compound & space group & case & method & remark & result \\
\hline
CO adsorbed on Si-terminated tetragonal MoSi2(112) precovered with 9.7 CO per nm² & - & slab cell with a surface area of 1.24 nm² & rev-vdW-DF2 & the surface itself rearranges; the layer rearranges into a lower form than its reference; the layer has a lower arrangement that the search missed; may include a further rebuilding of the surface & shortest interfacial C–Si bond, adsorbate C to surface Si 1.84 Å; shortest interfacial O–Si bond, adsorbate O to surface Si 1.70 Å; C–O bond distance in the adsorbate 1.38 Å \\
thermal ALD of Ni$_2$Si on Ni-terminated δ-Ni$_2$Si(100) (b < a < c setting) using Ni(PF$_3$)$_4$ followed by SiH$_2$Cl$_2$ & - & doses: 10 Pa for 2 s then 100 Pa for 10 s, with 5 s purges & a mean-field microkinetic model on r2SCAN+rVV10//rev-vdW-DF2 (worse than guessing on published processes) & this model missed its lab check; growth from the precursor alone may be false; some by-products' volatility is assumed; unlimited, CVD-like growth from an endless supply of gas, off the film's composition & net GPC (Ni, 100 °C) 1.1 atoms/nm²; net GPC (Si, 100 °C) 1.9 atoms/nm² \\
amorphous As$_2$Se$_3$ network & - & reaction As-As + HF → As-F + H-As of one molecule with one As-As bond, single bond picked as typical, 2.52 Å, attacked As with Se/As neighbour counts 2/1, leaving As with Se/As counts 2/1, angles 93° and 106° to the bond & r2SCAN+rVV10 & barely checked against measurements; a learned potential made the glass; probably about 0.2 eV too low, to judge by coupled cluster on molecules; the highest of 3 saddles; a higher saddle may lie on the way & energy of the transition state with respect to the separated reactants (free molecule and glass) 1.38 eV; activation energy E$_a$ from the lowest-energy pre-reaction state at the bond 1.47 eV \\
wurtzite ZnS with Cd on 33.3% of the cation sites & - & stress-free, one quasi-random Zn32Cd16S48 cell & DFT-HSE06 & not checked against measurements & a 3.943 Å; lattice constant c 6.441 Å \\
shorted metal/ferroelectric/metal capacitor with a tetragonal BaTiO$_3$ (001) film (space group P4mm) between a SrO-ended SrRuO$_3$(001) bottom contact and an Ag(001) top contact & - & 17 cation planes, TiO$_2$-terminated, cubic perovskite SrRuO$_3$ and fcc Ag electrodes strained to the film, abrupt single-domain model, P down after spontaneous switching from P up & r2SCAN+rVV10 & not checked against measurements; sensitive to spin; carriers spilled into the film in r2SCAN+rVV10, so barriers and fields reflect a pinned band edge, not the interface & D (mid-film) 35.8 μC/cm² \\
zirconium disilicide & Cmcm, orthorhombic & suspended 0.93 nm diameter [100]-oriented nanowire, 15 atoms per unit cell, composition Zr$_5$Si$_{10}$ & RPBE on rescaled r2SCAN geometries & partly reconstructed from the ideal cut; its moments gain little, and may vanish with more k-points & maximum magnetic moment per atomic site 0.17 μ_B; minimum local magnetic moment (negative if antiparallel to the largest) 0.00 μ_B; net magnetic moment per 15-atom cell (sum of atomic moments) 0.54 μ_B \\
reactant-side complex in the gas-phase protolytic ligand exchange ScBr$_3$ + HN(CH$_3$)$_2$ → Sc(N(CH$_3$)$_2$)Br$_2$ + HBr & - & singlet state & ωB97X-D3(BJ) & - & Sc–Br distance (bond broken in the reaction) 2.45 Å; Sc-Br Mayer bond order (bond broken by the reaction) 1.03; H–N distance (bond broken in the reaction) 1.02 Å; H-N Mayer bond order (bond broken by the reaction) 0.94; r_Sc–N (bond formed during the reaction) 2.22 Å; scandium-nitrogen bond order from Mayer analysis for the bond that the reaction forms 0.47 \\
MFM capacitor at V = 0 (film: Pca21 HfO$_2$ (001), both electrodes: W (110)) & - & 8 cation planes thick, bcc W strained to fit the film, abrupt single-domain model, polarization counted from cubic fluorite, with 1/2 N added for each outermost cation at its top interface, polarized away from the top interface & LDA on r2SCAN+rVV10 geometries & the same calculation in HSE06 missed its lab check & electron Schottky barrier height with polarization pointing away from the interface 1.60 eV; electron injection barrier at the electrode to which the polarization points 1.97 eV; hole barrier Φ$_h$ at the interface with negative bound polarization charge 2.71 eV; depth of the valence-band maximum below the electrode Fermi level (P toward the interface) 2.35 eV \\
alpha-quartz silica & P3$_2$21, trigonal & F$_{\mathrm{O}}$–Hf$_{\mathrm{Si}}$, total magnetization (μB): 1 for q = 0, 0 for q = -1, metastable minimum for q = 0 & DFT-r2SCAN & one charge is never the lowest (negative U); it has rearranged away from the named sites; such energies were too low in their lab check & vertical transition energy for radiative electron capture, initial charge state 0 0.06 eV; vertical photoionization energy for electron emission from charge state -1 4.84 eV; vertical photoluminescence energy for hole capture at charge -1 1.77 eV; vertical valence-band-to-defect transition energy, initial charge 0 6.55 eV \\
rhodium aluminide & Pm$\bar{3}$m, cubic & I hopping between interstitial positions, highest saddle point for 3D diffusion, I coordinated by 3 Al and 6 Rh, host Al displaced from lattice sites & DFT-r2SCAN & - & ħω of I (softer of two modes perpendicular to the path, fixed host) 30 meV; ħω of I (stiffer of two modes perpendicular to the path, fixed host) 32 meV \\
a shorted capacitor of wurtzite AlN (0001) between Ti-ended TiN(111) electrodes & - & 8 cation planes thick, rock-salt TiN strained to fit the film, abrupt single-domain model, with 1/3 N removed for each outermost cation at its top interface & PBEsol with a finer k-mesh on r2SCAN+rVV10 geometries & not checked against measurements & areal energy difference ΔE/A (polarised up minus polarised down) 0.14 J/m² \\
isolated Fe adatom on a 1T-ZrS$_2$ monolayer & - & - & transition-state theory on rev-vdW-DF2 with r2SCAN+rVV10's prefactor & the same calculation in r2SCAN+rVV10 missed its lab check on barriers & hopping rate per path in the easiest direction at 25 °C 5.8e-10 s⁻¹; hopping rate per path in the easiest direction at 100 °C 1.5e-05 s⁻¹; hopping rate per path in the easiest direction at 250 °C 1.7 s⁻¹; hopping rate per path in the easiest direction at 400 °C 1100 s⁻¹ \\
clean Pt(111) & - & C atom (in CO; bonded to O, and to 3 Pt of the surface; one of 2 alike) of the adsorbed product of the step Co(C5H5)(CO)* → Co(C5H5)* + CO* (earlier: CoCp(CO)2 dissociates at its bond to CO), adsorbate coverage of 0.94 per nm² & r2SCAN ΔSCF on r2SCAN+rVV10 geometries & its lab check passed, but had no case like this; the program warned about the relaxation's electronic state; the product may have lower forms & C 1s binding energy (referenced to the Fermi level, calibrated to one measured line) 285.76 eV \\
the aqueous cleavage of the Si-B bond of SiH2(OH)-BH3⁻ (a cluster model of boron-doped silicon) by HF with H3O⁺ & - & 3 further explicit waters, etchant at 1 mol/L, its parts already together, direct path with no adduct & ωB97M-V/SMD//B3LYP-D4 & this method missed its lab check & gas-phase ΔE$_{el}$ part of the activation Gibbs energy at 25 °C -460.0 kJ mol⁻¹; implicit solvation term in ΔG‡ (25 °C) 460.3 kJ mol⁻¹; zero-point energy contribution to the Gibbs free energy of activation at 25 °C 12.4 kJ mol⁻¹; thermal enthalpy contribution to ΔG‡ at 25 °C -2.3 kJ mol⁻¹; entropic contribution (−TΔS‡) to the Gibbs free energy of activation at 25 °C 54.7 kJ mol⁻¹ \\
hydroxylated monoclinic ZrO2(-111), with 4.5 bridging OH per nm² & - & B atom (bonded to 3 Cl, and to O of the surface) of intact adsorbed BCl3, coverage 0.75 per nm² & HSE06 ΔSCF on r2SCAN+rVV10 geometries & not checked against measurements; a bond of the surface opens & B 1s chemical shift referenced to the boron atom bonded to 3 Cl in the free BCl$_3$ molecule -2.02 eV \\
bare (0001) β-Si$_3$N$_4$ & - & Ge atom (in GeH3; bonded to 3 H, and to N of the surface) of reacted GeH4 (split into GeH3 (on N and Si) and H (on Si)), adsorbate coverage of 0.67 per nm² & PBEsol ΔSCF on r2SCAN+rVV10 geometries & its lab check passed, but had no case like this; the surface is metastable, as it has a lower form; a 3p hole stands in for the 3d one; other products may be lower & Ge 3d5/2 binding energy (referenced to the vacuum level of the adsorbate-free surface, calibrated to one measured line) 37.16 eV \\
the reaction CCHC* → CHC* + C* on Rh(111) precovered with 6.0 N per nm² & - & 1.01 nm² cell & rev-vdW-DF2 & this method missed its lab check on clean surfaces' barriers; the layer has a lower arrangement that the search missed & activation barrier relative to the adsorbed reactant 1.59 eV; reverse activation energy relative to the separately adsorbed products 0.84 eV; ΔE$_{TS}$ relative to the clean surface (gas-phase reference for both) 1.35 eV \\
solid Ga(C7H14NOS)3 (C7H14NOS has SMILES CC(C)N(C(=O)[S-])C(C)C) & - & molecular solid in P$\bar{1}$, primitive cell of 2 formula units, assumed to pack like the corresponding indium compound & rev-vdW-DF2 & this method missed its lab check on differences between like compounds & zero-point energy difference (gas − solid) -3.9 kJ mol⁻¹ \\
amorphous Ga-Zn oxide (Ga:Zn = 1:1) & - & Zn atom (with a share of the trapped electrons; neighbours O at 1.91 and 1.99 Å; nearest metal Ga at 2.35 Å; 4.66 Å from the defect) at interstitial H (charge -1; as a hydroxyl; nearest metals Ga at 2.5 Å, Zn at 2.6 Å, Zn at 2.7 Å, Ga at 2.7 Å and Ga at 3.6 Å) & HSE06 on r2SCAN geometries & such values missed their lab check; a learned potential made the glass; metals trap two of the electrons; includes a lasting rearrangement of the glass & nuclear quadrupole coupling constant C_Q of ⁶⁷Zn 40.5 MHz; quadrupole asymmetry parameter η 0.39 \\
thermal ALD of CoSi2 on Si-terminated CoSi2(111) from CoH(PF3)4, then SiCl4, then H2 & - & doses: 10 Pa for 2 s then 100 Pa for 10 s then 100 Pa for 10 s, with 5 s purges & a mean-field microkinetic model on optB88-vdW//rev-vdW-DF2 (worse than guessing on published processes) & this model missed its lab check; growth from the precursor alone may be false; unlimited, CVD-like growth from an endless supply of gas, off the film's composition & net GPC (Co, 300 °C) 0.36 atoms/nm²; net GPC (Si, 300 °C) 0.0062 atoms/nm² \\
dissociation of adsorbed CH$_3$CH(CH$_3$)OH into adsorbed CH$_3$CH(CH$_2$)OH and H on Ir(111) at an EtCp precoverage of 1.9 nm⁻² & - & slab cell with a surface area of 1.61 nm² & harmonic transition-state theory on RPBE//rev-vdW-DF2 & may be too fast, as any rise to the separated fragments isn't counted & log10 of the forward rate constant in s⁻¹ at 200 °C -1.6; log10 of the forward rate constant in s⁻¹ at 300 °C 0.7; log10 of the forward rate constant in s⁻¹ at 400 °C 2.4 \\
Li and V co-doped wurtzite AlN (12.5% and 12.5% of cation sites, respectively) & - & fully relaxed, single Al$_{36}$Li$_6$V$_6$N$_{48}$ SQS & r2SCAN+rVV10 & - & total magnetic moment of the cell (spin only, ferromagnetic initialization) 2 μ_B \\
O3 adsorbed on bare zinc-blende ZnS(110) & - & coverage 0.82 per nm², intact & r2SCAN+rVV10 & at best metastable, as a reacted form is lower in r2SCAN+rVV10 & deformation energy of the surface 0.23 eV; deformation energy of the adsorbate 0.12 eV; adsorbate-slab interaction energy, excluding deformation energies -1.30 eV; nonlocal dispersion component of E$_{ads}$ -0.18 eV; change in zero-point energy upon adsorption 0.04 eV; highest harmonic wavenumber of the adsorbate 1127 1/cm \\
Cu & Fm-3m & V-O pair (V on Cu's site and interstitial O), 108-site supercell, 1.76 Å apart, sharing 3 host neighbours, O beside 3 Cu & RPBE on rescaled r2SCAN geometries & not checked against measurements & pair binding energy (positive when binding is favorable) 0.882 eV \\
MoOCl$_3$(ads) → MoCl$_3$(ads) + O(ads) on Mo(110) at a Zn precoverage of 14.3 nm⁻² & - & slab cell with a surface area of 1.12 nm² & optB88-vdW//rev-vdW-DF2 & the same calculation in rev-vdW-DF2 missed its lab check on clean surfaces' barriers & activation barrier relative to the adsorbed reactant 1.66 eV; transition-state level on the energy profile, with the gas-phase reactant as zero -0.24 eV; ΔE$_{TS}$ relative to the clean surface (gas-phase reference for both) 4.51 eV \\
aluminum nitride & F$\bar{4}$3m, cubic & tensile loading in the [111] direction, uniaxial stress state & DFT-r2SCAN & - & ΔV/V$_0$ at 1% tensile strain 0.7 %; ΔV/V$_0$ at 2.5% tensile strain 1.9 %; ΔV/V$_0$ at 5% tensile strain 3.8 %; ΔV/V$_0$ at 7.5% tensile strain 5.9 %; ΔV/V$_0$ at 10% tensile strain 8.1 %; ΔV/V$_0$ at 12.5% tensile strain 10.5 % \\
I adatom on Ru(0001) precovered with 2.9 CH$_2$CHCH$_2$ per nm² & - & slab cell with a surface area of 1.02 nm² & rev-vdW-DF2 & this method missed its lab check on clean surfaces & adsorption energy (negative values indicate binding) -3.65 eV; coverage-induced change in adsorption energy from the clean surface (positive if weaker) 0.05 eV \\
HfZrO4 & Pc & La on Hf's site, net spin 2 μB at charge +1 and 1 μB at charge 0 & HISS & the same atoms are lower as another defect & configuration coordinate displacement ΔQ for the +1/0 transition 3.45 amu^½ Å; maximum ionic displacement between the +1 and 0 charge states 0.18 Å \\
amorphous form of In$_2$O$_3$ & - & O atom (bonded to 4 In; 2.78 Å from the defect) at an O vacancy holding one H (charge +1; as H on metal; the missing O was bonded to 4 In; nearest metals In at 2.3 Å, In at 2.4 Å, In at 2.5 Å, In at 2.6 Å and In at 3.5 Å) & HSE06 on r2SCAN geometries & such values missed their lab check; a learned potential made the glass & C_Q(¹⁷O) 2.95 MHz \\
aqueous InCl$_2$(H$_2$O)-OIn(OH)$_2$(H$_2$O) + HF + H$_3$O⁺ reaction (In–O cleavage, In$_2$O$_3$ cluster model) & - & explicit solvation by 3 further H2O, 1 mol/L etchant with its constituents already together, a pathway other than the lowest identified, initiated by coordination of the new group to the metal & ωB97M-V/SMD//B3LYP-D4 & this method missed its lab check; rough, as a constrained structure stands in for a saddle; a structure keeps a stray imaginary mode; the metal has fewer neighbors than in many solids, so may react far more easily than its film; the metal may hold too few waters; ωB97M-V's barriers on metals are below measured ones; forms with a further bridge, which can be much lower, were left out & free energy of activation ΔG$_{act}$ (25 °C, max. rise from reactants or any prior minimum) 53.8 kJ mol⁻¹ \\
Cl-covered Si$_{0.5}$Ge$_{0.5}$(100) surface (2×1, 1 Cl on each dimer atom) & - & etch step (*Si)2(*SiCl)GeCl + H(g) → (*Si)(*SiCl)GeHCl + *Si• (H• breaking the Ge-Si back bond, from the Ge side), initial bond lengths at the reacting Ge: Ge–Cl 2.16, Ge–Si 2.40, 2.41 and 2.46 Å, cleaved bond 2.41 Å, 1.22 nm² supercell & HSE06-D3(BJ)//r2SCAN+rVV10 & its k-points omit Γ, so the gap may be too wide; one random arrangement of the alloy & theoretical electronic gap of the starting thin slab model, counting surface states 1.89 eV; energy of the highest occupied state of the initial slab, referenced to vacuum -6.59 eV; lowest unoccupied orbital energy of the initial slab on the absolute vacuum scale -4.69 eV; theoretical E$_g$ of the thin slab with adsorbed products, surface states included 1.12 eV \\
bare (010) surface of NiSi (space group Pnma, b < a and b < c) & - & surface Ni atom (bonded to 4 Si, and to N of the adsorbate; 0.4 Å above the adsorbate-free surface's top heavy atom) beside intact adsorbed Hf(NEtMe)4, adsorbate coverage of 0.44 per nm² & r2SCAN ΔSCF on r2SCAN+rVV10 geometries & its lab check passed, but had no case like this; the thin slab distorts; the surface is metastable, as it has a lower form & ΔBE(Ni 2p3/2) vs. the substrate peak -0.64 eV; initial-state contribution to the Ni 2p3/2 core-level shift relative to the substrate peak -0.56 eV; Ni 2p3/2 XPS shift due to final-state effects, measured from the substrate's own peak -0.08 eV \\